## orthorhombic BaNiGe [No. 62]
DFT (LDA) results
density: 6.41 g cm⁻³
formation energy ΔEcp relative to the most competing phases: -22 meV atom⁻¹
electronic density of states at the Fermi level N(EF): 0.63 per eV per atom

## tetragonal YCu2Ga2 [No. 139]
DFT (r2SCAN) results
volume: 16.9 A^3/atom

## rhombohedral CdGa4Bi4S [No. 160]
DFT (r2SCAN) results
shear modulus: 23 GPa
modulus of elasticity in tension: 60 GPa

## Ca2LaGa4 [Immm]
DFT (r2SCAN) results
density: 4.66 g cm⁻³
formation energy ΔEcp relative to the most competing phases: -1 meV atom⁻¹
crystal binding energy relative to isolated atoms: 3.44 eV/atom
electronic density of states at the Fermi level N(EF): 0.50 per eV per atom

## monoclinic Zn24V15SbO64 [No. 8]
DFT (r2SCAN) results
volume: 11.1 A^3/atom

## ScWSi [P-62m], (21-31) surface
DFT (LDA) results
surface energy γ: 2.41 J m-2

## rhombohedral Y4SeS2(10-14) slab [No. 166]
DFT (r2SCAN) results
vacuum work function: 2.78 eV

## monoclinic MnCoSi2 [No. 4]
DFT (r2SCAN) results
net magnetization: 0.51 μB/atom

## tetragonal CuCd2InS4 [No. 121]
DFT (r2SCAN) results
lowest E_f (antisite pair): 0.21 eV

## Zn2InAsTe2 [P3m1]
hybrid DFT (HSE06) results
calculated band gap Eg: 1.19 eV

## orthorhombic K2Zn5As4(100) slab [No. 63]
DFT (r2SCAN) results
surface energy γ: 0.40 J m-2

## triclinic Ag4Ir3W(SO4)8 [No. 2]
r²SCANh results
calculated band gap Eg: 2.08 eV